WC run on Hf2TiC3 (Immm), (010) surface, 6.8 Å film (remark: doubtful: it includes the strain energy of another functional's geometry) finished: E_surf = 1.97 J m⁻²
rev-vdW-DF2 run on MoHf(010) (Cmmm), 14.7 Å slab (remark: doubtful: it includes the strain energy of another functional's geometry) finished: E_surf = 1.88 J m⁻²
DFT (LDA) run on cubic GaN(110), 9.7 Å slab (remark: doubtful: it includes the strain energy of another functional's geometry) finished: E_surf = 2.12 J m⁻²
PET-MAD-S 1.6 (machine-learned potential) run on PdCs2C2(11-20) (P-3m1), 8.6 Å slab finished: E_surf = 0.31 J m⁻²
MACE-MPA-0 (machine-learned potential) run on PaSb2(100) (P4/nmm), 4.3 Å slab finished: E_surf = 0.80 J m⁻²
SevenNet-0 (machine-learned potential) run on CoRu(11-20) (R-3m), 6.5 Å slab (remark: not the ground state) finished: E_surf = 2.87 J m⁻²
PBE+D3 run on AlN(110) (F-43m), 6.2 Å slab finished: E_surf = 2.73 J m⁻²
PET-OMat-S (machine-learned potential) run on alpha′-InAg3(111) (Pm-3m), 9.6 Å slab finished: E_surf = 0.58 J m⁻²
DFT-PBE run on hexagonal FeGe(10-10) (P6/mmm), 5.7 Å slab finished: E_surf = 1.48 J m⁻²
WC run on NiLaSi2(001) (Cmcm), 8.2 Å slab (remark: doubtful: it includes the strain energy of another functional's geometry) finished: E_surf = 1.48 J m⁻²
DFT (LDA) run on Sc2AlN3(001) (I4/mmm), 6.5 Å slab (remark: doubtful: it includes the strain energy of another functional's geometry) finished: E_surf = 1.26 J m⁻²
DFT-r2SCAN run on θ-TaN(11-20), 10.2 Å slab finished: E_surf = 3.45 J m⁻²
DFT-PBEsol run on NbSiC2 (P63mc), (10-10) surface, 13.9 Å film finished: E_surf = 1.58 J m⁻²
DFT-PBEsol run on NiPdGe2(010) (Pmn2_1), 5.6 Å slab finished: E_surf = 1.58 J m⁻²
DFT-PBEsol run on GeBiTe2(110) (P2/m), 9.2 Å slab finished: E_surf = 0.24 J m⁻²
EAM (force field) run on CoCu (P-6m2), (11-20) surface, 3.7 Å film finished: E_surf = 2.02 J m⁻²
SCAN run on PtBaGe(001) (P2_13), 10.3 Å slab (remark: doubtful: it includes the strain energy of another functional's geometry) finished: E_surf = 0.99 J m⁻²
SevenNet-0 (machine-learned potential) run on CaC2-type LuC2(100), 8.8 Å slab finished: E_surf = 0.95 J m⁻²
DFT-r2SCAN run on IrCuAl4 (R-3m), (11-20) surface, 8.3 Å film (remark: doubtful: it includes the strain energy of another functional's geometry) finished: E_surf = 1.51 J m⁻²
DFT-r2SCAN run on SnIn(10-10) (P6_3/mmc), 4.0 Å slab finished: E_surf = 0.46 J m⁻²
DFT-PBE run on InHg(11-20) (R-3m), 7.4 Å slab finished: E_surf = 0.27 J m⁻²
DFT-PBEsol run on CuPt-ordered In0.5Al0.5P(11-20) (R3m), 6.0 Å slab finished: E_surf = 0.84 J m⁻²
DFT-PBEsol run on ordered HgSe0.5Te0.5(11-20) (P3m1), 8.9 Å slab finished: E_surf = 0.12 J m⁻²
PET-OMAD-S (machine-learned potential) run on ordered Ga0.5Al0.5N(010) (Cm), 7.9 Å slab finished: E_surf = 2.09 J m⁻²
DFT-PBEsol run on Ag3Zn(0001) (P6_3/mmc), 11.6 Å slab finished: E_surf = 1.00 J m⁻²
vdW-DF run on AlBN2 (Pmc21), (010) surface, 10.1 Å film (remark: doubtful: it includes the strain energy of another functional's geometry) finished: E_surf = 2.96 J m⁻²
vdW-DF-cx run on AlBNSb(11-20) (P3m1), 3.4 Å slab (remark: doubtful: it includes the strain energy of another functional's geometry) finished: E_surf = 0.49 J m⁻²
PET-OMat-S+D3(BJ) (machine-learned potential) run on NaLaTe2 (R-3m), (10-10) surface, 5.3 Å film finished: E_surf = 0.66 J m⁻²
PET-OMat-S (machine-learned potential) run on ordered Cd0.5Hg0.5S(11-20) (R3m), 6.2 Å slab finished: E_surf = 0.29 J m⁻²
TPSS run on MgZnO2 (P3m1), (11-20) surface, 9.9 Å film (remark: doubtful: it includes the strain energy of another functional's geometry) finished: E_surf = 1.13 J m⁻²
Tersoff (force field) run on alpha-cristobalite SiO2 (P41212), (100) surface, 7.6 Å film finished: E_surf = 1.28 J m⁻²; vs lab value: SiO2 (amorphous): mean surface energy 0.259 J/m² (296 K, surface enthalpy, dried precipitated silica gel, heat of solution calorimetry)
DFT-PBE run on PtRb2C2(11-20) (P-3m1), 5.5 Å slab finished: E_surf = 0.21 J m⁻²